First-principles data

Within r²SCAN, dilute-limit Eu incorporation in HfRhSi [Pnma] is found to have a heat of solution of Eu on Hf's site of 0.21 eV, a heat of solution of Eu on Hf's site at saturation of 1.29 eV and a change of volume by one atom of Eu on Hf's site of 8.2 Å³.